Calculated properties

sodium lead neptunium chloride Na<sub>2</sub>PbNpCl<sub>8</sub> (space group P2/m, monoclinic) | r2SCAN+U | energy above hull: 42 meV/atom | density: 3.61 g/cm³
Ba<sub>5</sub>Au intermetallic (space group P4/mmm, tetragonal) | r²SCAN | nearest neighbours (Ba–Au): 3.49 Å | nearest neighbours (Ba–Ba): 3.70 Å
Zr<sub>2</sub>PdZn intermetallic (space group I4/mmm, tetragonal) | r²SCAN | states at the Fermi level: 1.02 per eV per atom
YCo3B2 (space group P6/mmm) | r²SCAN | formation energy: -0.40 eV per atom